{"formula": "a free-standing (100) film of 6 cation layers cut from polar orthorhombic (Pca21) Hf0.5Zr0.5O2", "case": "polar axis c, Hf and Zr in alternate planes, with 1 NH3 taken up on each face per 26 Å² cell", "xc": "r²SCAN+rVV10", "remark": "not checked against measurements", "avg. OH–cation bond length (CN 2, negative polar face) [Å]": 2.16, "average net Bader charge of 2-fold cation-coordinated OH at the negative polar surface [e]": -0.70}
{"formula": "methylated amorphous SiO2 (a model of SiOCH), with 2.8 Si-CH3 and 1.4 OH per nm²", "case": "reaction HexSH → C6H13S* + H* (by S-H scission, opening one of the surface's Si-O bonds; HexSH = hexanethiol), 1.45 nm² cell, gas at 10 Pa", "xc": "transition-state theory on optB88-vdW//r²SCAN+rVV10", "remark": "r2SCAN+rVV10 missed its lab check on sticking probabilities; one patch of a glass that a learned potential made; the slab may have a lower form; with estimated vibrations", "base-10 logarithm of the unimolecular rate constant from the adsorbed state in s⁻¹ at 250 °C": -6.2}
{"formula": "amorphous Si2N2O with 1.7 NH2, 3.4 OH and 3.4 NH per nm²", "case": "surface N atom (bonded to H and 2 Si; 1.9 Å below the surface's top heavy atom; one of 3 alike)", "xc": "r²SCAN+rVV10", "remark": "one small patch, and a learned potential made the glass; the surface is metastable, as it has a lower form", "d_N-H [Å]": 1.01, "min. N-Si bond distance [Å]": 1.72, "longest N–Si bond length [Å]": 1.73}
{"formula": "a parallel bilayer of MoSe2 in AbA BcB stacking", "case": "under a vertical pressure of 2 GPa, sites lettered from the bottom, anions in capitals", "xc": "HSE06-D3(BJ) on r²SCAN+rVV10 geometries", "remark": "not checked against measurements", "potential step ΔV (upper minus lower vacuum) [mV]": -73.0}
{"formula": "two-atom system of uncharged Cr and Xe in free space", "case": "lowest electronic state found, spin-unrestricted", "xc": "scalar-relativistic r²SCAN", "difference between the numbers of majority- and minority-spin electrons at 0.3 Å": 0.00, "difference between the numbers of majority- and minority-spin electrons at 0.35 Å": 2, "difference between the numbers of majority- and minority-spin electrons at 0.4 Å": 4, "difference between the numbers of majority- and minority-spin electrons at 0.45 Å": 2, "difference between the numbers of majority- and minority-spin electrons at 0.5 Å": 2, "difference between the numbers of majority- and minority-spin electrons at 0.6 Å": 2}
{"formula": "the aqueous cleavage of the Y-O bond of YF2(H2O)-OY(OH)2(H2O) (a cluster model of Y2O3) by F⁻", "case": "3 further explicit waters, etchant at 1 mol/L, an alternative to the lowest path found, a path on which the metal first binds the new group", "xc": "ωB97M-V/C-PCM//B3LYP-D4", "remark": "this method missed its lab check; the metal has fewer neighbors than in many solids, so may react far more easily than its film; the metal may hold too few waters; ωB97M-V's barriers on metals are below measured ones; forms with a further bridge, which can be much lower, were left out", "Gibbs free energy barrier at 25 °C (largest rise from the reactants or any preceding minimum) [kJ/mol]": 61.8}
{"formula": "diffusion of the Sc self-interstitial along the Σ5 (310)[001] symmetric tilt grain boundary in L12 Al3Sc", "xc": "RPBE", "remark": "not checked against measurements; the defect's lowest form includes an antisite, and might come apart", "segregation energy relative to the same defect in bulk Al3Sc (negative = favourable) [eV]": -3.10}
{"formula": "wz-CoO(0001) with 5.7 bridging OH nm⁻², as a model of the native oxide on cobalt", "case": "reaction O-H* + HfCl4 → O-HfCl3* + HCl at a full inhibitor layer of butanethiol (bound by BuSH + OH* → C4H9S* + H2O; 5.7 per nm²), less one molecule per cell,, 1.40 nm² cell", "xc": "HSE06-D3(BJ)//r²SCAN+rVV10", "remark": "not checked against measurements", "overall reaction energy, separated reactants to separated products [eV]": -0.20}
{"formula": "In-Ga-Zn oxide (amorphous, 3:1:1 metal atomic ratio)", "case": "O atom (bonded to 2 In and 1 Ga at 1.82 to 2.21 Å), defect-free, quenched sample 4", "xc": "r2SCAN", "remark": "such values missed their lab check; a learned potential made the glass; the sign means little, as η is near 1", "oxygen-17 quadrupolar coupling C_Q [MHz]": -2.85, "asymmetry η_Q of the quadrupole coupling tensor": 0.99}
{"formula": "In-doped rocksalt GaN with 8.33% of the cation sites substituted", "case": "stress-free, one quasi-random Ga44In4N48 cell", "xc": "HSE06 on r²SCAN+rVV10 geometries", "remark": "not checked against measurements", "VBM position with the wurtzite VBM as zero, anion-aligned [eV]": 0.08, "CBO with respect to the wurtzite phase (anion-aligned, positive if higher than in wurtzite) [eV]": -0.98}
{"formula": "Hf0.5Zr0.5O2 (Pca2₁)", "case": "(101) film at +2% biaxial strain, one quasi-random Hf16Zr16O64 cell", "xc": "LDA", "remark": "not checked against measurements", "lattice parameter a [Å]": 5.203, "lattice constant b [Å]": 5.097, "cell parameter c [Å]": 5.024}
{"formula": "amorphous In-Ga-Zn oxide (In:Ga:Zn = 5:1:6)", "case": "36 Zn atoms, defect-free, quenched sample 3", "xc": "r2SCAN", "remark": "such values missed their lab check; a learned potential made the glass", "site-averaged absolute value of C_Q for ⁶⁷Zn (all Zn sites) [MHz]": 20.5, "⁶⁷Zn QCC C_Q (mean magnitude over the 29 atoms with oxygen coordination number 4) [MHz]": 20.3, "⁶⁷Zn QCC C_Q (mean magnitude over the 7 atoms with oxygen coordination number 5) [MHz]": 21.8}
{"formula": "reaction AlH(hfac)* → Al(hfac)* + H* on Rh(111)", "case": "hfac: hexafluoroacetylacetonate", "xc": "harmonic transition-state theory on RPBE//rev-vdW-DF2", "log10(k_1/s⁻¹), forward step, T = 200 °C": 12.5, "log10(k_1/s⁻¹), forward step, T = 300 °C": 12.7, "log10(k_1/s⁻¹), forward step, T = 400 °C": 12.8, "log10 of the reverse rate constant in s⁻¹ at 300 °C, per site at unit coverages": 13.1}
{"formula": "gas-phase dissociation ZnH(tBu) → Zn(tBu) + H", "xc": "r²SCAN-D4//ωB97X-D3(BJ)", "remark": "not checked against measurements", "bond dissociation energy at 0 K [eV]": 3.07}
{"formula": "an isolated pair of neutral Al and Co atoms", "case": "lowest electronic state found", "xc": "scalar-relativistic r²SCAN", "highest occupied one-electron energy level at an internuclear separation of 1.6 Å [eV]": -4.31, "highest occupied one-electron energy level at an internuclear separation of 1.8 Å [eV]": -4.31, "highest occupied one-electron energy level at an internuclear separation of 2 Å [eV]": -4.10}
{"formula": "the reaction Ru(CH3CH(CH2)CH3)F4* → RuF4* + CH3CH(CH2)CH3* on Al-terminated RuAl(100)", "xc": "optB88-vdW//rev-vdW-DF2", "remark": "this method puts whole depositions too far uphill", "energy change of the surface reaction, each species adsorbed on its own [eV]": -0.32}